We ran r²SCAN+rVV10 on LiGe2As3 (Cc, No. 9) and found that its calculated direct gap E_g^dir is 0.67 eV.